formula, case, theory, remark, net Ru growth per cycle (100 °C) [atoms/nm²], net Ru growth per cycle (200 °C) [atoms/nm²], net Ru growth per cycle (300 °C) [atoms/nm²], net Ru growth per cycle (400 °C) [atoms/nm²]
"thermal ALD of Ru on Ru(10-11) from Ru(dmpd)2, then O3, then H2", "doses: 10 Pa for 2 s then 100 Pa for 10 s then 100 Pa for 10 s, with 5 s purges, dmpd: 2,4-dimethylpentadienyl", a mean-field microkinetic model on rev-vdW-DF2 (worse than guessing on published processes), "this model missed its lab check; the model has no sink for the precursor's carbon, so any that stays limits growth; saturation is unsure, as dense layers rebuild the surface; self-limited growth", 1.4, 1.0, 0.69, 0.71